DFT results

Within r2SCAN, Ag4TiGeS6 (P1, No. 1) (remark: doubtful) is found to have an electron effective mass m* of 1.92 m0.
MgZn4S3Te2 (R3m, No. 160) was studied in AM05, where its electron effective mass m* equals 0.14 m0.
AgInGeTe3S (P1) was studied in PBEsol (remark: doubtful), where its electron effective mass m* equals 0.49 m0.
Zn2Hg2SSeTe2 (Cmm2, No. 35) was studied in TASK, where its electron effective mass m* equals 0.09 m0.
Ga3In2P4Sb (Cm, No. 8) was studied in r2SCAN+rVV10 (remark: doubtful), where its electron effective mass m* equals 0.09 m0.
Within HSE06, Ca4TaNbN6 (C2) is found to have an electron effective mass m* of 0.51 m0.
Within HSE06, LiTiPdAl (F-43m) is found to have an electron effective mass m* of 1.54 m0.
Within HSE12, In4Al3P6As (R3m, No. 160) is found to have an electron effective mass m* of 0.37 m0.
Within r2SCAN+rVV10, SrGa2S2Se2 (Cccm) is found to have an electron effective mass m* of 0.42 m0.
Within r2SCAN+D4, In2B3N5 (I-4m2, No. 119) is found to have an electron effective mass m* of 0.23 m0.
CdHgZn3S5 (R3m) was studied in HSE06, where its electron effective mass m* equals 0.17 m0.
Within optB88-vdW, the cesium potassium gold arsenide Cs3KAu2As2 (Pm, No. 6) (remark: doubtful) is found to have an electron effective mass m* of 0.35 m0.
Within PBEsol, RbNaAsH (P3m1, No. 156) is found to have an electron effective mass m* of 0.20 m0.
SrCaMgTeO6 (Cm, No. 8) was studied in r2SCAN+D3(BJ)-ATM, where its electron effective mass m* equals 0.51 m0.
Pb2In2O5 (P4/mmm) was studied in PBEsol (remark: doubtful), where its electron effective mass m* equals 0.31 m0.
Ba4As2ClBr (P2/m, No. 10) was studied in HSE12s (remark: doubtful), where its electron effective mass m* equals 0.46 m0.
Within PBEsol, LaNiBi (F-43m) is found to have an electron effective mass m* of 0.46 m0.
the potassium aluminum thallium telluride K2AlTlTe4 (I-42m, No. 121) was studied in PBEsol, where its electron effective mass m* equals 0.27 m0.
the potassium gold bromide KAuBr2 (P63/mmc, No. 194) was studied in HISS+SOC, where its electron effective mass m* equals 0.54 m0.
Within TM, the magnesium cadmium zinc sulfide MgCd2Zn2S5 (Imm2, No. 44) is found to have an electron effective mass m* of 0.19 m0.
Within vdW-DF-cx, LiIn2AsS2 (I-4m2, No. 119) is found to have an electron effective mass m* of 0.10 m0.
Sb2SiO5 (Cmc21, No. 36) was studied in r2SCAN (remark: doubtful: it relaxed to a cell whose proportions differ from the given one's by over 8%), where its electron effective mass m* equals 0.49 m0.
Hf2ZrTiSe8 (C2/m) was studied in r2SCAN (remark: doubtful), where its electron effective mass m* equals 0.54 m0.
Within PBEsol, MgCd4ZnTe6 (P3m1) is found to have an electron effective mass m* of 0.08 m0.